| Compound | Space group | System | Functional | Remark | Result | measured |
|---|---|---|---|---|---|---|
| CuPt2AgAl4 | Cmmm, No. 65 | - | DFT-PBEsol | - | density of states within about 0.2 eV of the Fermi level 0.260 states/eV per atom | - |
| Rh4Ir2In2BC | I4/mmm | - | DFT-HSE06 | - | density of states within about 0.2 eV of the Fermi level 0.397 states/eV per atom | - |
| Hf6AlGaN | P3m1, No. 156 | - | DFT-r2SCAN | - | density of states within about 0.2 eV of the Fermi level 0.820 states/eV per atom | - |
| V3WCN2 | Imm2, No. 44 | on the lattice of Nb3WCN2 | DFT-PBEsol | - | density of states within about 0.2 eV of the Fermi level 0.751 states/eV per atom | - |
| ZnWN2 | P63mc, No. 186 | at 10 GPa | mBEEF | - | density of states within about 0.2 eV of the Fermi level 0.021 states/eV per atom | - |
| Sr2Au4AgSn3 | P-4m2, No. 115 | - | PBEsol+U | - | density of states within about 0.2 eV of the Fermi level 0.364 states/eV per atom | - |
| V2ReS6 | Cm, No. 8 | +1.5% uniaxial strain along [010], other dimensions held | r2SCAN+rVV10 | - | density of states within about 0.2 eV of the Fermi level 0.410 states/eV per atom; energy relative to the unstrained cell 2.518 meV/atom; uniaxial stress, positive in tension 3.128 GPa | - |
| RuNiPtGa | F-43m, No. 216 | - | WC | - | density of states within about 0.2 eV of the Fermi level 1.453 states/eV per atom; mean Fermi velocity 1.662 10⁵ m/s | - |
| ordered TaZr0.5Ti0.5Si2 | Pm, No. 6 | - | DFT-r2SCAN | - | density of states within about 0.2 eV of the Fermi level 0.448 states/eV per atom | - |
| Sc2Cu2Al2InSn | Cmmm | +2.25% biaxial strain in the (100) plane | DFT-HSE06 | - | density of states within about 0.2 eV of the Fermi level 0.364 states/eV per atom; mean in-plane stress, positive in tension 3.602 GPa | - |
| NbRuIrCu | Pmmm, No. 47 | +1.2% biaxial strain in the (001) plane | DFT-PBEsol | - | density of states within about 0.2 eV of the Fermi level 0.898 states/eV per atom; mean Fermi velocity 2.973 10⁵ m/s; energy relative to the unstrained cell 4.146 meV/atom; mean in-plane stress, positive in tension 4.227 GPa | - |
| MnReB8 | P2/m, No. 10 | on the lattice of MnFeB8 | DFT (LDA) | - | density of states within about 0.2 eV of the Fermi level 0.211 states/eV per atom; spin polarisation near the Fermi level -25.64 %; largest spin moment on one atom 0.441 μB | - |
| PuPt | Pm-3m, No. 221 | - | PBEsol+SOC | - | density of states within about 0.2 eV of the Fermi level 2.881 states/eV per atom; largest spin moment on one atom 4.732 μB; largest orbital moment on one atom, in size 2.558 μB; energy relative to the Cmcm structure 61.75 meV/atom | - |
| Ba2Cu6In | P-3m1, No. 164 | on the lattice of Ba2Ag6In | DFT-PBEsol | - | density of states within about 0.2 eV of the Fermi level 0.557 states/eV per atom | - |
| Ti5Pd | P4/mmm, No. 123 | +0.8% uniaxial strain along [001] | DFT-r2SCAN | - | density of states within about 0.2 eV of the Fermi level 1.135 states/eV per atom; energy relative to the unstrained cell 0.185 meV/atom; uniaxial stress, positive in tension 0.681 GPa | - |
| WSnSeS3 | - | sheet | DFT-HSE06 | - | density of states within about 0.2 eV of the Fermi level 0.163 states/eV per atom | - |
| TbAuCu4 | F-43m, No. 216 | - | DFT-PBEsol | doubtful | density of states within about 0.2 eV of the Fermi level 1.607 states/eV per atom | - |
| γ′-Ni3Al | Pm-3m, No. 221 | - | DFT-r2SCAN | - | density of states within about 0.2 eV of the Fermi level 0.557 states/eV per atom; mean Fermi velocity 3.160 10⁵ m/s; spin polarisation near the Fermi level -62.79 %; shear modulus (Hill average) 102.0 GPa; Young's modulus (Hill average) 261.9 GPa; elastic constant C11 276.1 GPa | shear modulus = 77 GPa (γ', polycrystalline average), Young's modulus = 203.1 GPa (L1_2), C11 = 224 GPa (single crystal) |
| FePtNi4 | C2/m, No. 12 | +5.4% shear strain between [001] and [010] | BEEF-vdW | - | density of states within about 0.2 eV of the Fermi level 0.814 states/eV per atom; spin polarisation near the Fermi level -60.43 %; largest spin moment on one atom 2.850 μB | - |
| ordered Pd2In0.5Ga2.5 | Cm, No. 8 | - | rMS-RPBEl | - | density of states within about 0.2 eV of the Fermi level 0.280 states/eV per atom | - |
| Mg3La3IrPd2 | P-62m, No. 189 | - | DFT-PBEsol | - | density of states within about 0.2 eV of the Fermi level 0.687 states/eV per atom | - |
| WAl5 | R32, No. 155 | - | rev-vdW-DF2 | - | density of states within about 0.2 eV of the Fermi level 0.258 states/eV per atom | - |
| IrNiAg3Pt2 | Cm, No. 8 | on the lattice of IrNiCu2Ag3 | DFT-HSE06 | doubtful: the cell isn't fully relaxed | density of states within about 0.2 eV of the Fermi level 0.367 states/eV per atom; spin polarisation near the Fermi level -19.45 %; largest spin moment on one atom 0.963 μB | - |
| ScPt2Au | P4/mmm, No. 123 | - | WC | - | density of states within about 0.2 eV of the Fermi level 0.113 states/eV per atom | - |
| ordered ScSe0.25S0.75 | Cmmm, No. 65 | - | DFT-r2SCAN | - | density of states within about 0.2 eV of the Fermi level 0.481 states/eV per atom | - |
| Cr2TaZrC4 | P2/m, No. 10 | - | vdW-DF2 | not the ground state | density of states within about 0.2 eV of the Fermi level 0.570 states/eV per atom; spin polarisation near the Fermi level 44.27 %; largest spin moment on one atom 1.999 μB | - |
| Si7C | Pm, No. 6 | at 10 GPa | DFT-PBEsol | - | density of states within about 0.2 eV of the Fermi level 0.135 states/eV per atom | - |
| UMn2Ge2 | I4/mmm, No. 139 | - | HISS | - | density of states within about 0.2 eV of the Fermi level 0.259 states/eV per atom; spin polarisation near the Fermi level -8.41 %; largest spin moment on one atom 4.215 μB | - |
| CaAu2Sn7 | I4/mmm, No. 139 | +2.25% uniaxial strain along [001] | LDA (VWN) | - | density of states within about 0.2 eV of the Fermi level 0.450 states/eV per atom | - |
| Ge7C | Pmm2, No. 25 | +1% biaxial strain in the (010) plane | DFT-r2SCAN | - | density of states within about 0.2 eV of the Fermi level 0.052 states/eV per atom; energy relative to the unstrained cell 2.175 meV/atom; mean in-plane stress, positive in tension 1.847 GPa | - |
| Ti3Cr3C4 | P3m1, No. 156 | - | DFT-HSE06 | - | density of states within about 0.2 eV of the Fermi level 0.133 states/eV per atom; spin polarisation near the Fermi level -18.92 %; largest spin moment on one atom 2.588 μB | - |
| VW2Si6 | Immm, No. 71 | at 12 GPa | DFT (LDA) | - | density of states within about 0.2 eV of the Fermi level 0.290 states/eV per atom | - |